{"compound": "B20 RuSi", "system": "temperature: 600, doping: 21", "method": "r2SCAN with spin-orbit coupling", "m*_cond (n-type, n = 10²¹ cm⁻³, T = 600 K) [m_0]": 1.83, "(S²σ)_max for electron doping (CRTA, τ = 10 fs, T = 600 K) [μW/(cm K²)]": 82.0, "n-type PF_max (best axis, 600 K, τ = 10 fs) [μW/(cm K²)]": 82.0, "hole conductivity effective mass at p = 10²¹ cm⁻³ and 600 K [m_0]": 2.29, "maximum p-type power factor at 600 K (τ = 10 fs) [μW/(cm K²)]": 42.9, "best-axis power factor S²σ at optimal hole doping at 600 K for a relaxation time of 10 fs [μW/(cm K²)]": 42.9}